DFT results

| formula | space group | case | theory | remark | result |
|---|---|---|---|---|---|
| Cu2InSeS2 | Cc | - | r²SCAN | - | cell parameter a 6.779 Å; unit-cell parameter b 11.66 Å; c-axis length 6.743 Å; mass per unit volume 5.115 g/cc; mean nearest-neighbour distance 2.324 Å; conventional unit-cell parameter β 110.3 deg |
| Hf$_{3}$Nb$_{2}$C$_{3}$N$_{2}$ | I4/mmm, #139 | - | r²SCAN | - | atomic volume 11.7 Å³ per atom |
| ZrNiPt$_{7}$ | Fmm2, #42 | - | r²SCAN | - | mean nearest-neighbour (NN) distance of nickel for a coordination number of 12 2.758 Å |
| Ge$_{2}$Bi$_{2}$S$_{5}$ | P$\bar{3}$m1, #164 | free-standing 2D crystal, 2 layers | TPSS | - | E$_{vac}$ − E$_{CBM}$ 5.09 eV |
| B$_{5}$PAs$_{2}$Sb$_{2}$ | Imm2, #44 | neutral O in an interstitial position, 50-atom cell | rev-vdW-DF2 | - | computed largest energy gap near the Fermi level 0.507 eV; computed energy gap between occupied and unoccupied states 0.507 eV |
| MgMoN2 | P63/mmc | Te substituting for Mg, 1 in 8 | PBEsol | doubtful | computed largest energy gap near the Fermi level 0.306 eV |
| (110)-oriented AcOH surface | F$\bar{4}$3m, #216 | 4.1 Å film | SCAN | - | E$_{vac}$ − E$_{VBM}$ 4.42 eV |
| Ti$_{4}$SnTe$_{8}$ | I$\bar{4}$m2, #119 | neutral Ti on the Te site (3-fold site), 26-atom cell | r²SCAN | - | average outward displacement of the defect's nearest neighbors -0.330 Å; maximum atomic displacement in the host lattice 0.408 Å |
| W$_{2}$S$_{3}$Se | Pc, #7 | - | LDA | - | computed VBM–CBM gap 1.03 eV |
| Mg$_{2}$Pd$_{5}$P$_{2}$ | P4/mmm, #123 | Au substituting for Pd (14-fold site), 1 in 20 | PBEsol | - | mean density of states in a window of roughly ±0.4 eV centred on E$_{F}$ 0.239 states/eV per atom |
| MgZn2-type CaCd$_{2}$ | - | - | r2SCAN+SOC | - | mean density of states in a window of roughly ±0.4 eV centred on E$_{F}$ 0.431 states/eV per atom |
| SrPtAs | I4$_{1}$md, #109 | - | r²SCAN | - | mean density of states in a window of roughly ±0.4 eV centred on E$_{F}$ 0.395 states/eV per atom |
| Ta3W | - | (110) film, about 9 Å thick, with Mo for the outermost W | HSE06 | - | mean density of states in a window of roughly ±0.2 eV centred on E$_{F}$ 0.733 states/eV per atom |
| (100)-oriented Au$_{4}$Cu$_{4}$In surface | I4/m, #87 | 12.1 Å film | HISS | - | computed VBM–CBM gap 0.00 eV |
| Pd$_{4}$Cu$_{3}$Ga | I4/mmm, #139 | neutral Pd on the Ga site, 32-atom cell | r²SCAN | - | mean density of states in a window of roughly ±0.4 eV centred on E$_{F}$ 0.349 states/eV per atom |
| (11$\bar{2}$0)-oriented Hf$_{2}$CSn surface | R3m, #160 | 8.2 Å film | HSEsol | - | computed VBM–CBM gap 0.00 eV |